Relaxed structures from a DFT study of Mn substituting for Ti at the coincidence interface of C54 TiSi2(001) with Ti-terminated TiN(111)

They can include metastable forms and reference structures, such as a clean host or a free molecule. Learned potentials proposed many of the starting structures, and made any amorphous part.

A slab (MnN57Si84Ti117, net moment 3.5 μB), relaxed in r2SCAN with the first 59 atoms held:
259
Lattice="11.873 4.1324 0 2.3153 12.3972 0 0 0 33.44" pbc="T T F"
N 5.993 2.881 12.629
N 10.833 10.036 12.637
N 9.554 12.662 12.638
N 11.152 15.067 12.637
N 1.489 0.721 12.671
N 3.136 3.07 12.661
N 10.489 5.062 12.72
N 7.623 5.269 12.656
N 4.684 5.479 12.679
N 1.853 5.725 12.714
N 12.097 7.457 12.729
N 9.222 7.666 12.7
N 6.315 7.886 12.724
N 3.45 8.088 12.681
N 7.937 10.29 12.687
N 5.061 10.464 12.736
N 2.166 10.709 12.698
N 12.441 12.46 12.67
N 6.671 12.865 12.661
Ti 6.109 4.567 13.722
Ti 10.93 11.698 13.731
Ti 4.564 2.109 13.843
Ti 7.717 6.919 13.849
Ti 9.324 9.356 13.83
Ti 5.141 12.143 13.834
Ti 1.655 2.391 13.873
Ti 8.968 4.285 13.901
Ti 3.227 4.673 13.916
Ti 4.81 7.104 13.888
Ti 1.941 7.447 13.91
Ti 12.232 9.164 13.885
Ti 3.497 9.743 13.884
Ti 8.077 11.992 13.892
Ti 2.341 12.381 13.874
Ti 12.467 14.15 13.855
Ti 9.672 14.332 13.866
Ti 10.572 6.721 13.986
Ti 6.492 9.552 13.988
Si 6.182 6.657 16.047
Si 10.833 9.557 16.049
Si 13.532 13.508 16.039
Si 8.488 13.602 16.032
Si 1.203 1.204 16.094
Si 3.486 2.709 16.054
Si 8.522 5.519 16.061
Si 8.543 10.79 16.062
Si 3.856 11.013 16.078
Si 10.798 15.091 16.07
Ti 6.071 3.892 16.218
Si 3.765 5.577 16.19
Si 1.316 6.602 16.196
Ti 10.915 12.4 16.217
Ti 1.279 3.96 16.28
Ti 10.782 3.991 16.3
Ti 3.899 8.213 16.301
Ti 8.494 8.15 16.286
Ti 6.212 12.269 16.264
Si 6.184 9.599 16.443
Si 10.831 6.714 16.457
Mn 10.843 10.041 4.376
Ti 4.488 2.153 6.501
Ti 1.605 2.377 6.505
Ti 8.992 4.334 6.503
Ti 6.106 4.551 6.5
Ti 3.217 4.768 6.501
Ti 10.604 6.746 6.496
Ti 7.725 6.944 6.504
Ti 4.838 7.162 6.509
Ti 1.937 7.366 6.492
Ti 12.208 9.119 6.537
Ti 9.344 9.332 6.536
Ti 6.459 9.549 6.51
Ti 3.574 9.769 6.511
Ti 10.95 11.713 6.527
Ti 8.088 11.925 6.489
Ti 5.189 12.158 6.509
Ti 12.567 14.114 6.5
Ti 9.688 14.331 6.493
Ti 14.184 16.512 6.508
N 2.987 1.429 7.664
N 7.488 3.606 7.657
N 4.601 3.824 7.657
N 1.731 4.035 7.676
N 11.98 5.782 7.667
N 9.108 6 7.665
N 6.219 6.218 7.665
N 3.334 6.438 7.662
N 10.717 8.383 7.696
N 7.826 8.6 7.678
N 4.955 8.824 7.671
N 2.077 9.041 7.664
N 12.335 10.784 7.69
N 9.446 10.997 7.688
N 6.571 11.215 7.663
N 3.691 11.435 7.672
N 11.067 13.402 7.666
N 8.183 13.604 7.654
N 12.685 15.787 7.665
Ti 1.489 0.704 8.9
Ti 5.986 2.88 8.88
Ti 3.105 3.095 8.895
Ti 10.485 5.06 8.905
Ti 7.601 5.278 8.889
Ti 4.716 5.489 8.889
Ti 1.845 5.705 8.908
Ti 12.103 7.443 8.913
Ti 9.213 7.662 8.912
Ti 6.33 7.88 8.908
Ti 3.452 8.099 8.905
Ti 10.832 10.054 8.919
Ti 7.942 10.269 8.907
Ti 5.068 10.487 8.905
Ti 2.189 10.712 8.899
Ti 12.448 12.455 8.894
Ti 9.564 12.669 8.889
Ti 6.684 12.877 8.89
Ti 11.184 15.066 8.89
N 4.488 2.149 10.162
N 1.606 2.372 10.187
N 8.989 4.338 10.171
N 6.1 4.553 10.156
N 3.217 4.765 10.177
N 10.604 6.72 10.189
N 7.72 6.938 10.186
N 4.829 7.16 10.182
N 1.955 7.378 10.178
N 12.219 9.109 10.19
N 9.328 9.319 10.189
N 6.445 9.541 10.194
N 3.57 9.765 10.188
N 10.947 11.724 10.171
N 8.058 11.937 10.17
N 5.184 12.152 10.179
N 12.566 14.128 10.172
N 9.678 14.335 10.156
N 14.18 16.515 10.186
Ti 2.983 1.427 11.45
Ti 7.493 3.609 11.424
Ti 4.594 3.826 11.431
Ti 6.207 6.223 11.442
Ti 12.338 10.778 11.446
Ti 9.437 10.985 11.433
Ti 11.062 13.397 11.429
Ti 8.185 13.605 11.436
Ti 1.725 4.044 11.482
Ti 11.985 5.786 11.488
Ti 9.107 5.996 11.474
Ti 3.338 6.427 11.471
Ti 10.722 8.377 11.475
Ti 7.819 8.6 11.484
Ti 4.952 8.829 11.497
Ti 2.057 9.044 11.456
Ti 6.562 11.204 11.477
Ti 3.681 11.436 11.459
Ti 12.684 15.79 11.472
Ti 4.931 1.943 18.237
Ti 12.067 14.337 18.238
Si 7.367 3.347 18.289
Si 2.597 3.364 18.343
Si 4.873 4.691 18.314
Ti 7.313 6.075 18.316
Si 2.533 8.782 18.346
Ti 9.692 10.207 18.311
Si 2.575 11.585 18.325
Si 12.12 11.597 18.314
Si 9.62 12.941 18.285
Si 4.859 12.962 18.304
Si 9.643 4.723 18.381
Ti 2.559 6.073 18.396
Ti 12.095 6.055 18.423
Si 4.994 7.457 18.407
Si 9.687 7.472 18.428
Si 7.313 8.811 18.421
Si 12.011 8.815 18.396
Ti 4.897 10.226 18.407
Si 7.353 11.555 18.359
Si 4.98 3.329 20.443
Si 7.25 12.958 20.433
Si 12.017 12.954 20.448
Ti 9.655 14.339 20.427
Si 12.059 15.716 20.442
Si 0.168 0.519 20.505
Ti 2.57 1.944 20.477
Si 2.526 4.679 20.53
Si 7.269 4.666 20.461
Ti 4.925 6.06 20.505
Ti 9.683 6.071 20.522
Si 7.337 7.447 20.51
Si 2.6 7.467 20.53
Si 12.103 7.477 20.513
Si 4.894 8.805 20.511
Si 9.659 8.837 20.511
Ti 2.554 10.2 20.484
Ti 7.314 10.211 20.515
Ti 12.073 10.22 20.498
Si 4.956 11.628 20.496
Si 9.73 11.618 20.454
Si 1.379 2.633 22.643
Si 6.123 2.608 22.558
Ti 3.789 4.031 22.646
Ti 8.521 4.012 22.591
Si 6.164 5.404 22.588
Si 10.937 5.405 22.598
Si 8.471 6.763 22.646
Ti 6.107 8.133 22.63
Ti 10.89 8.147 22.63
Si 3.746 9.511 22.645
Si 8.525 9.518 22.643
Si 6.06 10.874 22.593
Si 10.833 10.876 22.584
Ti 13.208 12.248 22.648
Ti 3.721 12.271 22.622
Ti 8.476 12.268 22.585
Si 6.122 13.647 22.57
Si 10.873 13.672 22.559
Si 13.193 15.03 22.576
Si 1.437 5.415 22.678
Si 3.687 6.733 22.68
Si 3.841 2.574 24.705
Ti 6.146 4.002 24.688
Ti 10.902 4.029 24.714
Si 6.13 6.714 24.722
Si 10.897 6.738 24.734
Si 6.103 9.542 24.732
Si 10.868 9.566 24.72
Si 8.429 10.899 24.748
Ti 6.097 12.249 24.71
Ti 10.853 12.277 24.687
Si 8.533 13.658 24.727
Si 13.158 13.704 24.707
Si 10.782 15.018 24.73
Si 1.474 1.254 24.757
Ti 1.379 3.984 24.843
Si 8.569 5.382 24.752
Ti 8.499 8.14 24.828
Ti 3.747 8.162 24.845
Si 3.653 10.892 24.757
Si 3.68 5.409 24.976
Si 1.445 6.737 24.976
Si 2.848 3.148 26.803
Si 5.176 7.347 26.842
Si 11.822 8.932 26.84
Si 2.279 8.998 26.804
Si 9.665 12.879 26.849
Ti 5.041 1.894 26.893
Si 7.333 3.4 26.852
Si 5.074 4.611 26.941
Si 9.735 4.675 26.9
Ti 7.394 6.113 26.864
Ti 12.189 6.131 26.851
Si 9.874 7.317 26.873
Si 7.126 8.962 26.871
Ti 4.812 10.149 26.851
Ti 9.603 10.166 26.861
Si 7.26 11.605 26.898
Si 2.507 11.68 26.913
Si 11.925 11.667 26.941
Si 4.942 12.863 26.913
Ti 11.959 14.383 26.895

A slab (MnN57Si84Ti117, net moment 3.5 μB), relaxed in r2SCAN with the first 59 atoms held:
259
Lattice="11.873 4.1324 0 2.3153 12.3972 0 0 0 33.44" pbc="T T F"
N 5.993 2.881 12.629
N 10.833 10.036 12.637
N 9.554 12.662 12.638
N 11.152 15.067 12.637
N 1.489 0.721 12.671
N 3.136 3.07 12.661
N 10.489 5.062 12.72
N 7.623 5.269 12.656
N 4.684 5.479 12.679
N 1.853 5.725 12.714
N 12.097 7.457 12.729
N 9.222 7.666 12.7
N 6.315 7.886 12.724
N 3.45 8.088 12.681
N 7.937 10.29 12.687
N 5.061 10.464 12.736
N 2.166 10.709 12.698
N 12.441 12.46 12.67
N 6.671 12.865 12.661
Ti 6.109 4.567 13.722
Ti 10.93 11.698 13.731
Ti 4.564 2.109 13.843
Ti 7.717 6.919 13.849
Ti 9.324 9.356 13.83
Ti 5.141 12.143 13.834
Ti 1.655 2.391 13.873
Ti 8.968 4.285 13.901
Ti 3.227 4.673 13.916
Ti 4.81 7.104 13.888
Ti 1.941 7.447 13.91
Ti 12.232 9.164 13.885
Ti 3.497 9.743 13.884
Ti 8.077 11.992 13.892
Ti 2.341 12.381 13.874
Ti 12.467 14.15 13.855
Ti 9.672 14.332 13.866
Ti 10.572 6.721 13.986
Ti 6.492 9.552 13.988
Si 6.182 6.657 16.047
Si 10.833 9.557 16.049
Si 13.532 13.508 16.039
Si 8.488 13.602 16.032
Si 1.203 1.204 16.094
Si 3.486 2.709 16.054
Si 8.522 5.519 16.061
Si 8.543 10.79 16.062
Si 3.856 11.013 16.078
Si 10.798 15.091 16.07
Ti 6.071 3.892 16.218
Si 3.765 5.577 16.19
Si 1.316 6.602 16.196
Ti 10.915 12.4 16.217
Ti 1.279 3.96 16.28
Ti 10.782 3.991 16.3
Ti 3.899 8.213 16.301
Ti 8.494 8.15 16.286
Ti 6.212 12.269 16.264
Si 6.184 9.599 16.443
Si 10.831 6.714 16.457
Mn 1.842 5.717 4.377
Ti 4.484 2.159 6.499
Ti 1.61 2.396 6.494
Ti 8.99 4.333 6.503
Ti 6.101 4.552 6.497
Ti 3.214 4.774 6.532
Ti 10.606 6.725 6.507
Ti 7.721 6.942 6.507
Ti 4.819 7.151 6.495
Ti 1.958 7.368 6.535
Ti 12.224 9.118 6.536
Ti 9.34 9.329 6.506
Ti 6.454 9.547 6.511
Ti 3.572 9.766 6.51
Ti 10.97 11.71 6.486
Ti 8.07 11.939 6.502
Ti 5.187 12.158 6.508
Ti 2.313 12.381 6.508
Ti 12.57 14.115 6.499
Ti 9.687 14.334 6.495
N 2.985 1.431 7.661
N 7.486 3.607 7.657
N 4.61 3.818 7.667
N 1.723 4.038 7.691
N 11.986 5.783 7.667
N 9.105 5.999 7.669
N 6.216 6.219 7.662
N 3.34 6.438 7.692
N 10.708 8.383 7.678
N 7.836 8.604 7.67
N 4.955 8.82 7.668
N 2.077 9.054 7.677
N 12.329 10.784 7.69
N 9.452 10.997 7.658
N 6.569 11.213 7.666
N 3.692 11.434 7.673
N 11.066 13.39 7.653
N 8.182 13.608 7.657
N 12.686 15.787 7.665
Ti 1.488 0.707 8.899
Ti 5.988 2.878 8.882
Ti 3.106 3.093 8.901
Ti 10.484 5.059 8.906
Ti 7.601 5.275 8.889
Ti 4.721 5.489 8.896
Ti 1.841 5.707 8.928
Ti 12.095 7.444 8.913
Ti 9.213 7.663 8.906
Ti 6.331 7.881 8.905
Ti 3.457 8.105 8.914
Ti 10.827 10.053 8.899
Ti 7.946 10.269 8.899
Ti 5.069 10.489 8.905
Ti 2.19 10.715 8.901
Ti 12.446 12.455 8.894
Ti 9.567 12.662 8.88
Ti 6.683 12.878 8.891
Ti 11.185 15.062 8.889
N 4.488 2.148 10.163
N 1.604 2.374 10.187
N 8.989 4.336 10.17
N 6.103 4.552 10.16
N 3.217 4.764 10.183
N 10.601 6.719 10.19
N 7.72 6.939 10.183
N 4.831 7.161 10.184
N 1.955 7.382 10.184
N 12.213 9.109 10.19
N 9.328 9.32 10.183
N 6.448 9.542 10.191
N 3.571 9.768 10.191
N 10.946 11.721 10.165
N 8.059 11.936 10.167
N 5.184 12.153 10.179
N 12.565 14.128 10.172
N 9.68 14.331 10.154
N 14.18 16.517 10.188
Ti 2.983 1.427 11.45
Ti 7.494 3.609 11.424
Ti 4.594 3.826 11.432
Ti 6.208 6.224 11.442
Ti 12.336 10.778 11.445
Ti 9.437 10.985 11.43
Ti 11.062 13.397 11.428
Ti 8.186 13.604 11.436
Ti 1.724 4.043 11.483
Ti 11.985 5.787 11.488
Ti 9.106 5.996 11.474
Ti 3.338 6.427 11.474
Ti 10.722 8.377 11.473
Ti 7.819 8.6 11.483
Ti 4.953 8.829 11.497
Ti 2.057 9.045 11.458
Ti 6.563 11.204 11.477
Ti 3.681 11.436 11.46
Ti 12.684 15.79 11.473
Ti 4.931 1.944 18.236
Ti 12.067 14.338 18.238
Si 7.367 3.348 18.289
Si 2.597 3.365 18.343
Si 4.873 4.692 18.314
Ti 7.313 6.076 18.316
Si 2.533 8.783 18.346
Ti 9.692 10.207 18.311
Si 2.575 11.586 18.325
Si 12.12 11.598 18.314
Si 9.62 12.942 18.285
Si 4.859 12.963 18.304
Si 9.643 4.724 18.381
Ti 2.559 6.074 18.396
Ti 12.095 6.056 18.423
Si 4.994 7.458 18.407
Si 9.687 7.473 18.428
Si 7.313 8.812 18.421
Si 12.011 8.816 18.396
Ti 4.897 10.227 18.407
Si 7.352 11.556 18.359
Si 4.979 3.33 20.443
Si 7.249 12.96 20.433
Si 12.016 12.955 20.448
Ti 9.654 14.34 20.427
Si 12.058 15.717 20.442
Si 0.167 0.52 20.505
Ti 2.569 1.945 20.477
Si 2.525 4.68 20.53
Si 7.268 4.667 20.461
Ti 4.925 6.061 20.505
Ti 9.682 6.072 20.523
Si 7.336 7.448 20.51
Si 2.599 7.468 20.53
Si 12.102 7.478 20.513
Si 4.894 8.806 20.511
Si 9.659 8.838 20.511
Ti 2.554 10.201 20.484
Ti 7.313 10.212 20.515
Ti 12.073 10.221 20.498
Si 4.955 11.629 20.496
Si 9.729 11.619 20.454
Si 1.378 2.635 22.643
Si 6.122 2.609 22.558
Ti 3.789 4.033 22.646
Ti 8.52 4.014 22.591
Si 6.164 5.405 22.588
Si 10.936 5.406 22.599
Si 8.47 6.764 22.645
Ti 6.107 8.134 22.63
Ti 10.889 8.148 22.63
Si 3.745 9.513 22.645
Si 8.524 9.52 22.643
Si 6.059 10.875 22.593
Si 10.833 10.878 22.584
Ti 13.208 12.25 22.648
Ti 3.721 12.273 22.622
Ti 8.475 12.27 22.585
Si 6.121 13.649 22.57
Si 10.872 13.674 22.559
Si 13.192 15.032 22.576
Si 1.436 5.417 22.678
Si 3.686 6.734 22.68
Si 3.838 2.575 24.705
Ti 6.145 4.003 24.688
Ti 10.9 4.031 24.715
Si 6.128 6.716 24.722
Si 10.895 6.74 24.734
Si 6.102 9.543 24.732
Si 10.866 9.567 24.719
Si 8.427 10.901 24.748
Ti 6.095 12.251 24.709
Ti 10.851 12.278 24.687
Si 8.531 13.66 24.727
Si 13.157 13.706 24.707
Si 10.78 15.019 24.73
Si 1.472 1.256 24.757
Ti 1.378 3.986 24.843
Si 8.567 5.385 24.751
Ti 8.498 8.142 24.828
Ti 3.745 8.164 24.845
Si 3.652 10.893 24.756
Si 3.679 5.41 24.975
Si 1.444 6.739 24.976
Si 2.847 3.154 26.803
Si 5.175 7.351 26.842
Si 11.822 8.938 26.839
Si 2.278 9.001 26.803
Si 9.664 12.88 26.849
Ti 5.039 1.897 26.893
Si 7.331 3.402 26.852
Si 5.073 4.614 26.941
Si 9.729 4.678 26.899
Ti 7.392 6.115 26.864
Ti 12.188 6.133 26.852
Si 9.873 7.32 26.873
Si 7.125 8.964 26.871
Ti 4.811 10.152 26.851
Ti 9.601 10.168 26.861
Si 7.258 11.607 26.898
Si 2.511 11.681 26.911
Si 11.923 11.669 26.94
Si 4.942 12.866 26.912
Ti 11.958 14.385 26.894

A slab (MnN57Si84Ti117, net moment 3.5 μB), relaxed in r2SCAN with the first 59 atoms held:
259
Lattice="11.873 4.1324 0 2.3153 12.3972 0 0 0 33.44" pbc="T T F"
N 5.993 2.881 12.629
N 10.833 10.036 12.637
N 9.554 12.662 12.638
N 11.152 15.067 12.637
N 1.489 0.721 12.671
N 3.136 3.07 12.661
N 10.489 5.062 12.72
N 7.623 5.269 12.656
N 4.684 5.479 12.679
N 1.853 5.725 12.714
N 12.097 7.457 12.729
N 9.222 7.666 12.7
N 6.315 7.886 12.724
N 3.45 8.088 12.681
N 7.937 10.29 12.687
N 5.061 10.464 12.736
N 2.166 10.709 12.698
N 12.441 12.46 12.67
N 6.671 12.865 12.661
Ti 6.109 4.567 13.722
Ti 10.93 11.698 13.731
Ti 4.564 2.109 13.843
Ti 7.717 6.919 13.849
Ti 9.324 9.356 13.83
Ti 5.141 12.143 13.834
Ti 1.655 2.391 13.873
Ti 8.968 4.285 13.901
Ti 3.227 4.673 13.916
Ti 4.81 7.104 13.888
Ti 1.941 7.447 13.91
Ti 12.232 9.164 13.885
Ti 3.497 9.743 13.884
Ti 8.077 11.992 13.892
Ti 2.341 12.381 13.874
Ti 12.467 14.15 13.855
Ti 9.672 14.332 13.866
Ti 10.572 6.721 13.986
Ti 6.492 9.552 13.988
Si 6.182 6.657 16.047
Si 10.833 9.557 16.049
Si 13.532 13.508 16.039
Si 8.488 13.602 16.032
Si 1.203 1.204 16.094
Si 3.486 2.709 16.054
Si 8.522 5.519 16.061
Si 8.543 10.79 16.062
Si 3.856 11.013 16.078
Si 10.798 15.091 16.07
Ti 6.071 3.892 16.218
Si 3.765 5.577 16.19
Si 1.316 6.602 16.196
Ti 10.915 12.4 16.217
Ti 1.279 3.96 16.28
Ti 10.782 3.991 16.3
Ti 3.899 8.213 16.301
Ti 8.494 8.15 16.286
Ti 6.212 12.269 16.264
Si 6.184 9.599 16.443
Si 10.831 6.714 16.457
Mn 9.572 12.666 4.371
Ti 4.507 2.141 6.487
Ti 1.609 2.373 6.507
Ti 8.988 4.328 6.502
Ti 6.107 4.546 6.497
Ti 3.221 4.765 6.503
Ti 10.602 6.723 6.509
Ti 7.723 6.942 6.507
Ti 4.84 7.161 6.51
Ti 1.953 7.378 6.504
Ti 12.212 9.117 6.506
Ti 9.336 9.352 6.494
Ti 6.458 9.552 6.508
Ti 3.573 9.771 6.511
Ti 10.942 11.729 6.528
Ti 8.078 11.943 6.53
Ti 5.193 12.159 6.507
Ti 2.311 12.378 6.508
Ti 12.547 14.109 6.487
Ti 9.686 14.326 6.524
N 2.991 1.431 7.66
N 7.487 3.617 7.666
N 4.602 3.82 7.655
N 1.722 4.041 7.666
N 11.983 5.781 7.67
N 9.105 5.997 7.669
N 6.22 6.216 7.665
N 3.336 6.436 7.665
N 10.714 8.388 7.666
N 7.838 8.605 7.666
N 4.955 8.824 7.671
N 2.074 9.046 7.664
N 12.34 10.776 7.673
N 9.449 10.991 7.688
N 6.56 11.209 7.675
N 3.692 11.435 7.672
N 11.069 13.394 7.683
N 8.18 13.61 7.683
N 12.685 15.784 7.661
Ti 1.487 0.703 8.9
Ti 5.984 2.885 8.888
Ti 3.104 3.095 8.893
Ti 10.485 5.058 8.906
Ti 7.602 5.28 8.891
Ti 4.719 5.49 8.889
Ti 1.844 5.704 8.901
Ti 12.1 7.446 8.905
Ti 9.217 7.668 8.903
Ti 6.333 7.883 8.907
Ti 3.454 8.098 8.906
Ti 10.836 10.05 8.899
Ti 7.943 10.266 8.907
Ti 5.066 10.486 8.907
Ti 2.187 10.71 8.898
Ti 12.451 12.448 8.894
Ti 9.564 12.664 8.909
Ti 6.677 12.878 8.899
Ti 11.185 15.067 8.897
N 4.485 2.151 10.163
N 1.604 2.374 10.184
N 8.989 4.339 10.173
N 6.1 4.556 10.16
N 3.216 4.765 10.175
N 10.604 6.72 10.186
N 7.723 6.942 10.184
N 4.831 7.161 10.181
N 1.957 7.377 10.178
N 12.218 9.108 10.184
N 9.331 9.32 10.182
N 6.446 9.54 10.194
N 3.568 9.764 10.188
N 10.95 11.718 10.171
N 8.055 11.935 10.177
N 5.181 12.152 10.182
N 12.566 14.125 10.172
N 9.678 14.336 10.162
N 14.179 16.515 10.186
Ti 2.982 1.428 11.45
Ti 7.493 3.609 11.426
Ti 4.592 3.827 11.431
Ti 6.208 6.224 11.442
Ti 12.337 10.777 11.444
Ti 9.438 10.983 11.432
Ti 11.063 13.397 11.431
Ti 8.185 13.605 11.439
Ti 1.724 4.044 11.481
Ti 11.985 5.787 11.487
Ti 9.107 5.997 11.473
Ti 3.338 6.426 11.471
Ti 10.722 8.377 11.472
Ti 7.82 8.599 11.483
Ti 4.952 8.828 11.497
Ti 2.057 9.044 11.457
Ti 6.562 11.203 11.478
Ti 3.68 11.436 11.46
Ti 12.685 15.79 11.473
Ti 4.931 1.945 18.237
Ti 12.067 14.338 18.238
Si 7.367 3.348 18.289
Si 2.597 3.366 18.343
Si 4.873 4.693 18.314
Ti 7.314 6.076 18.317
Si 2.533 8.784 18.346
Ti 9.692 10.208 18.311
Si 2.574 11.586 18.326
Si 12.12 11.598 18.314
Si 9.62 12.943 18.285
Si 4.859 12.963 18.304
Si 9.643 4.725 18.381
Ti 2.559 6.074 18.396
Ti 12.095 6.056 18.423
Si 4.994 7.458 18.407
Si 9.687 7.473 18.428
Si 7.313 8.812 18.421
Si 12.011 8.816 18.396
Ti 4.897 10.227 18.407
Si 7.352 11.557 18.359
Si 4.978 3.33 20.443
Si 7.249 12.96 20.434
Si 12.016 12.955 20.448
Ti 9.654 14.341 20.427
Si 12.057 15.717 20.442
Si 0.167 0.521 20.504
Ti 2.569 1.946 20.477
Si 2.525 4.681 20.53
Si 7.267 4.667 20.461
Ti 4.924 6.062 20.505
Ti 9.682 6.072 20.522
Si 7.335 7.449 20.511
Si 2.598 7.468 20.53
Si 12.102 7.479 20.512
Si 4.893 8.807 20.511
Si 9.658 8.838 20.511
Ti 2.553 10.202 20.484
Ti 7.313 10.213 20.515
Ti 12.072 10.222 20.498
Si 4.955 11.63 20.496
Si 9.729 11.62 20.454
Si 1.378 2.636 22.643
Si 6.122 2.61 22.559
Ti 3.788 4.034 22.647
Ti 8.52 4.015 22.591
Si 6.163 5.407 22.589
Si 10.936 5.407 22.597
Si 8.469 6.765 22.646
Ti 6.106 8.135 22.63
Ti 10.889 8.149 22.63
Si 3.745 9.514 22.646
Si 8.524 9.52 22.644
Si 6.059 10.876 22.593
Si 10.832 10.878 22.585
Ti 13.207 12.25 22.647
Ti 3.72 12.273 22.622
Ti 8.475 12.27 22.586
Si 6.121 13.65 22.57
Si 10.872 13.673 22.559
Si 13.191 15.031 22.575
Si 1.435 5.417 22.678
Si 3.686 6.735 22.68
Si 3.838 2.576 24.705
Ti 6.144 4.005 24.688
Ti 10.899 4.031 24.712
Si 6.128 6.717 24.722
Si 10.895 6.74 24.733
Si 6.099 9.545 24.732
Si 10.865 9.566 24.72
Si 8.427 10.901 24.749
Ti 6.094 12.252 24.71
Ti 10.851 12.278 24.688
Si 8.531 13.661 24.727
Si 13.157 13.706 24.707
Si 10.78 15.019 24.73
Si 1.471 1.257 24.757
Ti 1.377 3.987 24.843
Si 8.568 5.384 24.753
Ti 8.497 8.143 24.83
Ti 3.745 8.165 24.846
Si 3.649 10.895 24.758
Si 3.678 5.411 24.975
Si 1.443 6.74 24.976
Si 2.845 3.152 26.803
Si 5.175 7.35 26.843
Si 11.82 8.938 26.841
Si 2.276 9.002 26.804
Si 9.662 12.878 26.849
Ti 5.038 1.897 26.892
Si 7.332 3.405 26.851
Si 5.072 4.616 26.939
Si 9.74 4.673 26.904
Ti 7.394 6.117 26.863
Ti 12.188 6.135 26.852
Si 9.873 7.319 26.872
Si 7.122 8.966 26.871
Ti 4.808 10.153 26.851
Ti 9.6 10.168 26.861
Si 7.257 11.609 26.898
Si 2.499 11.686 26.916
Si 11.923 11.668 26.942
Si 4.94 12.866 26.912
Ti 11.955 14.384 26.895
